First-principles data

Task: estimate the r²SCAN result for the recoil ejection of Cl from the surface of p(2×2)-reconstructed Si(100) slab (initially adsorbate-free, tilted dimers) with Cl added at a surface density of 10.2 nm⁻² (kick along the outward normal to the Cl atom, which has 1 Cl-Si bond to the surface and is outermost, 1.18 nm² cell at 0 K) (remark: Bader's method divides the host's own bonds unreliably).
Answer: mean Bader charge of the Si bonded to it (before the kick) 2.09 e